DFT results

With RPBE, we obtain for Co at the coherent interface of Ir(111) with Ru(0001) (one solute atom per 0.77 nm², matched at 1:1 surface cells, rotated by 0°, Ru strained by 0.5% and 0.5%) (remark: not checked against measurements; an idealized interface, with no sites tried inside the Ru) a segregation energy at the most stable site, relative to a substitutional site in bulk Ir (negative = favorable segregation) of 0.01 eV.
With r2SCAN ΔSCF on r2SCAN+rVV10 geometries, we obtain for a Hf atom (bonded to 3 N and 5 C, and to O of the surface) of intact adsorbed HfCp(NMe2)3 on clean (111) facet of bixbyite-structured In2O3 (coverage 0.56 per nm²) (remark: not checked against measurements; at best metastable, as a reacted form is lower; less sure for a transition metal in a compound) a Hf 4f7/2 binding energy shift with respect to Hf coordinated by 3 N and 5 C in gas-phase CpHf(NMe2)3 of 1.11 eV, an initial-state part of the Hf 4f7/2 shift (relative to Hf bonded to 3 N and 5 C in gaseous HfCp(NMe2)3) of 2.14 eV and a final-state (screening) part of the Hf 4f7/2 shift (relative to Hf bonded to 3 N and 5 C in gaseous HfCp(NMe2)3) of -1.03 eV.
With HSE06 hybrid DFT, we obtain for the boron–sodium complex (B_Mg–Na_Mg) in MgO (charge -1, spin 1/2, about Cs symmetry, nucleus: O with 5 Mg at 1.96 to 2.05 Å, 2.76 Å from the atom with the most spin) a ¹⁷O HFC principal value Aii (lowest in magnitude) of -35.6 MHz, an intermediate-magnitude principal value of the ¹⁷O hyperfine tensor of -35.6 MHz, a ¹⁷O HFC principal value Aii (greatest in magnitude) of -47.6 MHz and a core-polarization contribution to the ¹⁷O isotropic hyperfine coupling constant of 2.43 MHz.
With DD-RSH-CAM, we obtain for potassium incorporated on the bismuth sublattice (K_Bi) in alpha-Bi2Se3 (remark: a further charge may be stable; this method missed its lab check) a highest stable charge state of 0.00 e and a lowest value of q among the stable charge states of -2 e.
With HSE06 hybrid DFT, we obtain for substitutional lithium (Li_C) in diamond (C) (net spin 1 μB at charge -2 and 0 μB at charge -3) (remark: an unsure charge correction) a configuration coordinate displacement ΔQ for the -2/-3 transition of 0.57 amu^½ Å and a maximum displacement of any atom between the q = -2 and q = -3 geometries of 0.15 Å.
With PBEsol ΔSCF on r2SCAN+rVV10 geometries, we obtain for a surface W atom (bonded to 10 W, and to N of the adsorbate; 0.1 Å above the adsorbate-free surface's top heavy atom; one of 4 alike) beside the adsorbed product of the step Ti(NMe2)3* → Ti(NMe2)2* + NMe2* (earlier: Ti(NMe2)4 dissociates at its bond to NMe2) on bare W(110) (coverage 0.88 per nm²) (remark: its lab check passed, but had no case like this; the product may have lower forms) a W 4f7/2 binding energy (referenced to the Fermi level, calibrated to one measured line) of 31.23 eV and a W 4f7/2 CLS relative to the substrate component of -0.16 eV.
With DFT (PBEsol), we obtain for diffusion of the pair of substitutional Cl and a vacancy on Al sites along the coincidence interface of Al3Sc(111) with Ti-terminated TiN(111) (matched at 1:4 surface cells, rotated by 0°, TiN strained by -3.4% and -3.4%) (remark: the same calculation in r2SCAN missed its lab check; an idealized interface) a ΔEm ([10-1]) of 1.50 eV, a ΔEm ([-12-1]) of 1.50 eV, a minimum migration barrier over directions, relative to the bulk value of -0.01 eV and a migration barrier in the easiest direction minus the bulk's, plus the segregation energy of 0.01 eV.
With RPBE//rev-vdW-DF2, we obtain for HBr on Si-terminated HfSi(210) (b < c < a setting) (remark: the same calculation in rev-vdW-DF2 missed its lab check) a binding energy to the surface (negative if bound) of -0.18 eV.
Calculations on the aqueous complexation of [Fe(H2O)6]³⁺ with the dianion C4H5NO4²⁻ yielding [Fe(C4H5NO4)(H2O)3]⁺ plus 3 H2O (ligand, in any protonation state: iminodiacetate) with ωB97M-V/SMD//B3LYP-D4 with 12 explicit outer waters (remark: this method missed its lab check; the method's mean absolute error on like measurements is 2.5 log units; a structure keeps a stray imaginary mode) yield a log10 of the stability constant at 25 °C of 18.5.
With r2SCAN+rVV10, we obtain for ZrO2 (polar orthorhombic Pca2₁) doped with Ga on 6.25% of the cation sublattice and charge-balanced by vacancies on 1.56% of O sites ((111) film at +1% biaxial strain, one quasi-random Zr30Ga2O63 cell, lowest unconstrained path found for polarization reversal in 32 formula units) a volume per cation at the transition state of 34.18 Å^3 and a calculated Eg (at the transition state) of 3.92 eV.
Calculations on the band of the symmetric Si-F stretch of F bonded to Si (one mode per cell) at the reacting site before the step F* + SiF3* → SiF4 (earlier: SiF4 dissociates at its bond to F) on Ir(111) with no preadsorbed species (1.0 nm² cell) with r2SCAN+rVV10 yield a mean bond length ⟨r⟩ of the stretching bonds of 1.593 Å and a longitudinal Cartesian force constant between the bonded atoms of 28.8 eV/Å².
With r2SCAN+rVV10, we obtain for the band of the Si-C stretch of CH3 bonded to Si (one mode per cell) at the reacting site after the step SiHMe3 → SiMe3* + H* on Mo(110) with no preadsorbed species (1.1 nm² cell) (remark: not checked against measurements; the product may have lower forms) an IR band intensity per simulation cell (electric field along the surface normal) of 3.3 km/mol.
Calculations on nitrogen incorporated on the oxygen sublattice (N_O) in rhombohedral BaTiO3 (in the growth that favours it most, with chemical potentials relative to the elements of -1.03 eV for N and -4.12 eV for O) with r2SCAN with HSE06 band edges (remark: not checked against measurements) yield a formation energy at the VBM for charge state +4 of -3.40 eV, a formation energy at the VBM for charge state +3 of -2.32 eV, a formation energy at the VBM for charge state +2 of -0.82 eV, a formation energy at the VBM for charge state +1 of 0.67 eV, a formation energy at the VBM for charge state 0 of 2.21 eV and a formation energy at the VBM for charge state -1 of 3.88 eV.
Calculations on an interstitial hydrogen atom (H_i) in rutile TiO2 (net spin 0 μB at charge +1 and 1 μB at charge 0) with HISS (remark: depends on the cell's size; from an extrapolated curve; such values missed their lab check) yield a structural relaxation energy of the q = 0 state from the atomic positions of the q = +1 state of 1.20 eV and a mean number of phonons emitted (Huang–Rhys factor) on relaxing in charge state 0 from the charge +1 geometry of 22.
Calculations on one Ar atom in non-crystalline Y2O3 (at one cell's bottleneck, centred 1.71 Å from the nearest atom of the undisturbed glass, closest contact Ar to O 2.61 Å, at the transition state) with r2SCAN+rVV10 (remark: a learned potential made the glass; bonds of the glass change; a lower path may be missing) yield a QTAIM charge of Ar of -0.08 e, a maximum atomic displacement of the glass of 1.00 Å and a glass strain energy of 2.42 eV.
With rev-vdW-DF2, we obtain for a 5-layer stack of BN in Ab Bc Ab Ba Ab stacking (sites lettered from the bottom, anions in capitals) (remark: not checked against measurements; this method probably binds layers somewhat too strongly) a binding energy per interface between layers of 21.25 meV Å⁻².